DFT results

Q: What does PBEsol on r2SCAN geometries give for the point defect Cd<sub>Al</sub> in RuAl (space group Pm-3m, no. 221) (element-rich limits at μ<sub>i</sub> = μ<sub>i</sub>(pure element) or where a vacancy formation energy reaches zero, other compounds neglected) (remark: not checked against measurements)?
A: The solution energy (Ru-rich, Cd from bulk Cd) is 1.65 eV and the solution energy (Al-rich, Cd from bulk Cd) is 2.91 eV.

Task: estimate the r2SCAN with HSE06 band edges result for the point defect Ce<sub>W</sub> in WO<sub>3</sub> (space group P2<sub>1</sub>/c, no. 14) (remark: less sure for a partly filled d or f shell; the host's gap is unsure; not checked against measurements).
Answer: transition level above valence band (+2/0) 1.13 eV, transition level below conduction band (+2/0) 1.98 eV, transition level above valence band (0/-2) 1.41 eV and transition level below conduction band (0/-2) 1.69 eV

Task: estimate the r2SCAN+rVV10//rev-vdW-DF2 result for NH<sub>2</sub>NH on Ru(10-15) with preadsorbed ethylbenzene (1.8 molecules/nm²) (1.69 nm² cell, PhEt: ethylbenzene) (remark: the same calculation in rev-vdW-DF2 missed its lab check on clean surfaces; the clean surface was searched harder than the layer; the clean surface's cell may differ in width).
Answer: change in adsorption energy from the clean surface (positive if weaker) 0.38 eV

Q: What does HSE06 on r2SCAN geometries give for diffusion of interstitial Cu in TaN (space group P-6m2, no. 187) (remark: not checked against measurements; a lower path may be missing; a hybrid on so coarse a k-mesh is unreliable in a metal)?
A: The migration barrier (within the (001) plane) is 4.10 eV.

Task: estimate the r2SCAN+rVV10 result for the band of the O-H stretch of weakly hydrogen-bonded OH bonded to two Al (the lower in wavenumber of 2 such; one mode per cell) at the reacting site before the step O-SiMe3* + TiCl4 → O-TiCl3* + SiMe3Cl (earlier: SiMe3(NMe2) binds at O-H and loses NMe2 as HNMe2) on hydroxylated α-Al2O3(0001), with 15.3 bridging OH per nm² (1.4 nm² cell) (remark: such values missed their lab check in r2SCAN+rVV10; rough for a hydrogen-bonded group).
Answer: anharmonic wavenumber (Morse estimate) 3662 cm-1

Q: What does r2SCAN on r2SCAN+rVV10 geometries give for a surface O atom (bonded to 2 Zr, and to P of the adsorbate; 0.2 Å above the adsorbate-free surface's top heavy atom) beside reacted PCl3 (split into Cl2P (on O and Zr) and Cl (on Zr)) on ZrO<sub>2</sub>(-111) (monoclinic, clean surface) (coverage 0.75 × 10¹⁴ cm⁻²) (remark: other products may be lower)?
A: The Bader charge of O (ground state) is -1.48 e and the Bader charge of O (with the core hole, counting its charge) is -0.89 e.

Q: What does r2SCAN+rVV10 give for a surface Zn atom (bonded to 3 S, and to O of the adsorbate; 0.3 Å below the adsorbate-free surface's top heavy atom) beside intact adsorbed EtOH on bare zinc-blende ZnS(110) (coverage 0.82 × 10¹⁴ cm⁻²)?
A: The shortest bond length Zn-S is 2.29 Å, the longest bond length Zn-S is 2.33 Å and the bond length Zn-O (to the adsorbate) is 2.08 Å.

Q: What does r²SCAN give for the point defect Fe<sub>La</sub> in hexagonal La<sub>2</sub>O<sub>3</sub> (space group P-3m1, no. 164) (overall spin moment 7 μB when the defect charge is +2, 6 μB when it is +1) (remark: the spin is unsure; such energies were too low in their lab check)?
A: The vertical emission energy if radiative (electron capture at charge +2) is 3.32 eV.

Task: estimate the r2SCAN+rVV10 result for P (space group Cmce, no. 64) (A17 structure with a shortest and b longest, pulled along [001], remaining stresses zero).
Answer: gap between the layers (at 12.5% tensile strain) 3.329 Å, gap between the layers (at 15% tensile strain) 3.340 Å, gap between the layers (at 17.5% tensile strain) 3.342 Å, gap between the layers (at 20% tensile strain) 3.328 Å, gap between the layers (at 22.5% tensile strain) 3.297 Å and gap between the layers (at 25% tensile strain) 3.253 Å

Task: estimate the r²SCAN result for polar Pca2₁ HfO<sub>2</sub> containing Al on 12.5% of cation sites together with compensating O-site vacancies on 3.12% of O sites ((001) epitaxial film, biaxial strain of -2%, alloy modelled by one Hf<sub>28</sub>Al<sub>4</sub>O<sub>62</sub> SQS, spatially uniform switching where the spacer layers turn polar and the polar layers turn into spacers) (remark: the same calculation in r2SCAN+rVV10 missed its lab check; a more distorted form of the stress-free polar phase is lower; real films switch at far lower fields).
Answer: intrinsic coercive field from the path's steepest slope (forward) 5.8 MV/cm and intrinsic coercive field from the path's steepest slope (backward) 7.3 MV/cm

Task: estimate the r²SCAN result for an In atom (with a share of the trapped electrons; neighbours O at 2.10, 2.16, 2.25 and 2.35 Å; nearest metal In at 2.94 Å; 1.9 Å from the defect) at an O vacancy with one H 2.4 Å away (charge -1; as H on metal; the missing O was bonded to 1 In, 1 Ga and 2 Zn; the metals nearest to the vacant site are In at 1.7 Å, In at 1.9 Å, Ga at 2.5 Å, In at 2.5 Å and In at 3.4 Å) in a-InGaZnO (In:Ga:Zn = 3:2:1) (remark: such values missed their lab check, which had only other elements; a learned potential made the glass; it may ionize in a larger cell; metals trap two of the electrons, and in HSE06 such forms are almost never as stable as charge +1; the sign means little, as η is near 1).
Answer: quadrupole coupling C_Q of ¹¹⁵In -215 MHz and field-gradient asymmetry η 0.90

Q: What does ωB97M-V//ωB97X-D3(BJ) give for the gas-phase ion-pair formation e⁻ + Ru(vtms)(CO)3 → Ru(CO)3⁻ + SiMe3(vinyl)⁺ + e⁻ (vtms: vinyltrimethylsilane) (remark: not checked against measurements)?
A: The thermochemical threshold energy at 0 K is 9.24 eV.

Task: estimate the PBEsol result for Ru on Al sites at the coincidence-matched bcc Ta(110)/NiAl(110) interface (0.70 nm² of interface per solute atom, supercell with 2:3 surface cells, rotation angle 0°, in-plane strains in Ta of 0.1% and 0.1%) (remark: not checked against measurements; an idealized interface, with no sites tried inside the Ta).
Answer: segregation energy from a substitutional site in bulk NiAl (negative if bound) (most stable site) -1.08 eV

Q: What does HSE06-D3(BJ)//r2SCAN+rVV10 give for the reaction NH2* + HCOOH → O2CH* + NH3 (surface group's replacement) on (NH<sub>2</sub> + H)/GaN(10-10) at a coverage of one NH<sub>2</sub> on each surface Ga and one H on each surface N (0.99 nm² surface cell) (remark: not checked against measurements; a barrierless path may exist; a higher saddle may lie on the way; the saddle covers only a later part of the step)?
A: The activation barrier (from the start of the path) is 0.97 eV and the transition-state energy (relative to the separated reactants) is -0.34 eV.

Q: What does optB88-vdW//rev-vdW-DF2 give for the elementary step H<sub>2</sub>O<sub>2</sub>* → OOH* + H* on the Ir(111) surface precovered by 2.5 Me-amd nm⁻² (1.61 nm² cell, Me-amd: N,N'-dimethylacetamidinate) (remark: the same calculation in rev-vdW-DF2 missed its lab check on clean surfaces' barriers; it binds differently on the clean surface; the clean surface's cell may differ in width)?
A: The energy of the transition state less that on the clean surface, both relative to the gas is -0.39 eV.

Q: What does harmonic transition-state theory on rev-vdW-DF2 give for the dissociation of adsorbed Ni(CH<sub>2</sub>CHCH<sub>2</sub>)<sub>2</sub> into adsorbed Ni(CH<sub>2</sub>CHCH<sub>2</sub>) and CH<sub>2</sub>CHCH<sub>2</sub> on the Al/Ni-terminated NiAl(110) surface bearing 5.3 C<sub>2</sub>H<sub>5</sub> per nm² (0.94 nm² surface supercell) (remark: this method missed its lab check on clean surfaces' barriers; the layer has a lower arrangement that the search missed; the layer rearranges into a higher form than its reference, and a lower one may exist; may be too fast, as any rise to the separated fragments isn't counted)?
A: The log10 of the forward rate constant in s⁻¹ (200 °C) is -6.0, the log10 of the forward rate constant in s⁻¹ (300 °C) is -2.9, the log10 of the forward rate constant in s⁻¹ (400 °C) is -0.7 and the log10 of the reaction probability per collision from the gas (300 °C, if the layer doesn't block it) is -15.5.